compound; symmetry; case; theory; remark; result
(101) face of alpha-cristobalite SiO2 carrying 4.9 hydroxyls per square nanometre as single silanols; -; "C atom (in a molecule with no bond to the surface; bonded to 2 H and 2 C) of intact adsorbed (2,4-dimethylpentadienyl)(ethylcyclopentadienyl)ruthenium, areal coverage of 0.61 per square nanometer"; PBEsol ΔSCF on r2SCAN+rVV10 geometries; not checked against measurements; core-level C 1s binding-energy shift (relative to C bonded to 2 H and 2 C in gaseous Ru(EtCp)(dmpd)) 0.00 eV
W(110) with a terrace F density of 8.0 per nm²; -; etch step *WF3 + *F → WF4(g) (the W is an adatom, and takes F from the terrace), 1.13 nm² slab cell; rev-vdW-DF2//r2SCAN+rVV10; "not checked against measurements; a higher saddle may lie on the way; a structure isn't fully relaxed"; effective activation energy Ea,eff (largest uphill climb from any state to a later one, desorption included) 4.06 eV
lone strontium atom on a free-standing one-layer h-BN membrane with a 21.8° pentagon/heptagon tilt grain boundary of the B-B bonded type; -; as adsorbed, incident from above, supercell with 96 atoms in the sheet; r2SCAN+rVV10; the cell has a second, opposite boundary; "top filled electronic level, measured from the vacuum level on the side where the atom sits -3.05 eV; LUMO energy relative to the vacuum level on the atom's side -2.10 eV"
reaction of H3PO4 with GeF3–OSiH3 (model compound for oxidized SiGe) that cleaves the Ge–O linkage in aqueous solution; -; associative pathway, 3 additional explicit waters, etchant concentration 1 mol/L; ωB97M-V/SMD//B3LYP-D4; "this method missed its lab check; the change with temperature is unreliable"; "largest free energy barrier at 80 °C measured from the reactants or any preceding minimum 54.2 kJ mol⁻¹; common logarithm of the transition-state theory (TST) rate per bond per second in 1 molar etchant at 80 °C 4.8; largest free energy barrier at 160 °C measured from the reactants or any preceding minimum 60.5 kJ mol⁻¹; common logarithm of the transition-state theory (TST) rate per bond per second in 1 molar etchant at 160 °C 5.7"
the reaction RuO(OH)* + H* → RuO* + H2O* on Ru(10-15); -; -; rev-vdW-DF2; -; "breaking Ru-O bond distance at the TS 2.49 Å; TS O···H distance (bond formation) 1.43 Å; magnitude of the imaginary frequency at the transition state in the rigid-slab approximation 1218 1/cm; q_Bader(ads) at the TS -0.83 e; zero-point vibrational energy correction to the forward reaction barrier -0.10 eV"
vertical heterostructure of one ZrSe2 monolayer on one polar α-In2Se3-type In2S3 monolayer; -; ZrSe2 (1×1) on the four-coordinate face of the polar monolayer (1×1), the latter strained to match and polarized toward the interface; rev-vdW-DF2; not checked against measurements; "Eb 18.30 meV Å⁻²; van der Waals gap (distance between facing atomic planes) 2.960 Å"
a-InGaZnO4 obtained at a quenching rate of 270 K ps⁻¹; -; "O atom (bonded to 1 In, 2 Ga and 1 Zn; 3.36 Å from the defect) at interstitial H (charge +1; as a hydroxyl; nearest metals Ga at 2.4 Å, Zn at 2.5 Å, Zn at 2.6 Å, In at 2.9 Å and Zn at 2.9 Å)"; HSE06 on r2SCAN geometries; "such values missed their lab check; a learned potential made the glass; includes a lasting rearrangement of the glass"; ¹⁷O quadrupole coupling C_Q (eQV_zz/h) 1.50 MHz
Zn_i in amorphous SiO2; -; Fermi level in the centre of the gap; PBEsol on r2SCAN geometries; "not checked against measurements; a learned potential made the glass; no lower charge was tried"; charge state with the lowest formation energy 0.00 e
Al3Sc; Pm-3m; free-standing 1.84 nm thick (100) film, 9 atomic layers, both faces Al-terminated, 300 K, current along [011]; PBEsol on rescaled r2SCAN geometries; not checked against measurements; "G_ball/W (ΔEF = -0.2 eV) 13.5 G₀/nm; G_ball/W (ΔEF = -0.1 eV) 12.8 G₀/nm; G_ball/W (ΔEF = +0.1 eV) 11.2 G₀/nm; G_ball/W (ΔEF = +0.2 eV) 11.2 G₀/nm"
amorphous oxide with a metal composition of In:Ga:Zn = 2:2:1; -; "O atom (bonded to 3 In and 1 Zn; 3.22 Å from the defect) at interstitial H (charge -1; as a hydroxyl; nearest metals Ga at 2.7 Å, In at 2.7 Å, In at 2.8 Å, In at 2.9 Å and In at 3.1 Å)"; r2SCAN meta-GGA; "such values missed their lab check; a learned potential made the glass; metals trap two of the electrons, and in HSE06 such forms are almost never as stable as charge +1"; "¹⁷O quadrupole coupling C_Q (eQV_zz/h) -1.56 MHz; asymmetry parameter of the nuclear quadrupole interaction 0.50"
niobium arsenide; I4_1md, #109; substrate-free layer, 0.69 nm thick, parallel to the (100) plane, 4-atomic-layer slab, ordered H adsorption on the top side at a coverage of 2.4 × 10¹⁴ atoms/cm²; PBEsol on rescaled r2SCAN geometries; a slightly lower magnetic state may exist; Fermi-level DOS normalized per conductor atom 0.755 states/(eV atom)
NH3 adlayer on the Si-terminated NbSi2(10-12) surface; -; slab cell with a surface area of 1.53 nm²; rev-vdW-DF2; "the surface itself rearranges; at best metastable in rev-vdW-DF2"; "electron work function at a surface coverage of 4.6 nm⁻² 2.49 eV; adsorbate Bader charge, averaged over the adlayer, at 4.6 adsorbates/nm² -0.05 e"